SbNiO3 in #146, neutral missing Sb atom (site 2 of 2), supercell size: 40 atoms by DFT-LDA (remark: doubtful) → total magnetic moment per cell 0.128 Bohr magnetons, maximum spin magnetic moment on a single atom 1.323 Bohr magnetons
SiGe in P3m1, neutral Si vacancy, 36-atom cell by DFT-LDA (remark: doubtful) → total magnetic moment per cell 0.238 Bohr magnetons, maximum spin magnetic moment on a single atom 0.041 Bohr magnetons